Computed values

Crystal & Space group & System & Theory & Result \\
\hline
IrSbSe4 & P21/m & - & r²SCAN+rVV10 & net magnetization 0.0 μB per atom \\
NdTe(100) surface & Fm$\bar{3}$m & - & r²SCAN & workfunction 3.1 eV \\
Ba$_3$Rh(CN)$_3$ & P6$_3$/m & - & r²SCAN & ρ 4.55 g/cc; energy above the lowest-energy combination of other phases -94 meV/atom; cohesive energy E$_c$ 5.61 eV/atom \\
TaNb$_6$Au(312) surface & Pm$\bar{3}$ & - & r²SCAN & workfunction 3.9 eV \\
LaZnSbO & P4/nmm & neutral O vacancy, O-rich & r²SCAN & defect formation enthalpy ΔH$_f$ 6.0 eV \\
ordered CaHg$_{0.5}$Zn$_{0.5}$S$_2$ & I$\bar{4}$2m & - & HSE06 & computed bandgap energy 2.5 eV \\
Hg$_3$InI$_4$(111) surface & Cmcm & - & r²SCAN+rVV10 & surface energy 0.2 J/m² \\
TaFePt$_2$ & I4/mmm & $\mathrm{V_{Fe}}$ (q = 0) & r²SCAN & net moment change per monovacancy (ΔM$_{vac}$) -2.59 μ_B \\